tetragonal PuPaSe4 (P4/mmm, #123) was studied in r2SCAN+rVV10, where its permittivity at 633 nm (ε1) equals 14 and its permittivity at 633 nm (ε2) equals 12.
rhombohedral AlPd3Mg3 (R-3m, #166) was studied in DFT-r2SCAN, where its permittivity at 633 nm (ε1) equals -14 and its permittivity at 633 nm (ε2) equals 7.0.
orthorhombic Ga3RhSr4 (Pmm2, #25) was studied in DFT-r2SCAN, where its permittivity at 633 nm (ε1) equals -1.5 and its permittivity at 633 nm (ε2) equals 13.
Within DFT-r2SCAN, BaRhAg2In4 (R-3m) is found to have a permittivity at 633 nm (ε1) of -3.1 and a permittivity at 633 nm (ε2) of 13.
Y2RhCu3Ge4 (P-4m2) was studied in DFT-r2SCAN, where its permittivity at 633 nm (ε1) equals -2.9 and its permittivity at 633 nm (ε2) equals 16.
Within DFT-r2SCAN, orthorhombic CoSrSi2 (Cmcm, #63) is found to have a permittivity at 633 nm (ε1) of -0.41 and a permittivity at 633 nm (ε2) of 9.6.
Within DFT-r2SCAN, tetragonal SnCoRh2 (I4/mmm, #139) is found to have a permittivity at 633 nm (ε1) of 3.3 and a permittivity at 633 nm (ε2) of 19.
Within DFT-r2SCAN, tetragonal NiCoLaAs2 (P4/nmm, #129) is found to have a permittivity at 633 nm (ε1) of 4.9 and a permittivity at 633 nm (ε2) of 14.